Calculated properties

2H-MoSe2 (P63/mmc) with Re on 4.17% of the Mo sites (6.7×10²⁰ cm⁻³), bulk layered crystal, periodic array of neutral dopants, at the undoped r2SCAN+rVV10 lattice, no spin-orbit coupling by TASK on r2SCAN+rVV10 geometries (remark: not checked against measurements) -> mean energy of the Re d level in the conduction band relative to the VBM 1.40 eV, onset of the Re d band within the conduction band, measured from the valence band top 1.30 eV, highest energy of the Re d manifold in the CB relative to the VB edge 1.54 eV, degree of filling of the Re d-derived band lying in the conduction band 3.0 %, fraction of the conduction-band Re d level localized on Re 28 %